formula  symmetry  theory  g(EF) [per eV per atom]
TiNi2Ru  P4/mmm  r2SCAN  0.66
Sr3Al2Si4  C2/m  r2SCAN  0.048